Simulation summary

## amorphous InGaZnO4 with a low mass density of 4.75 g cm⁻³, Ga atom (bonded to 5 O at 1.82 to 2.08 Å), melt-quench model no. 4, without defects
r²SCAN results
remark: such values missed their lab check; a learned potential made the glass
NQCC C_Q for Ga-71: -18.6 MHz
electric field gradient asymmetry parameter: 0.15